Compound; System; Functional; Remark; Lattice constant a [Å]; Lattice constant b [Å]; Lattice constant c [Å]; Volume per formula unit [Å³]; Mean bond angle at the anions that join octahedra [degrees]
perovskite phase of BaSnO3; (001) film at -1% biaxial strain, space group I4/mcm, pseudocubic axes a ≤ b; DFT (PBEsol); "not checked against measurements; functionals give different space groups"; 4.081; 4.081; 4.159; 69.27; 173.4